| Formula | Space group | System | Functional | Calculated band gap [eV] |
|---|---|---|---|---|
| Pd2 Sc3 | P4/mmm | - | hybrid DFT (HSE06) | 0.00 |
| Al3 As5 In2 | Cm | - | hybrid DFT (HSE06) | 1.66 |
| AuSbTe | C2/c | - | DFT (r2SCAN) | 0.46 |
| (101)-oriented Au1 Ir1 Sn4 surface | P4/mmm | 3.8 Å film | HISS | 0.00 |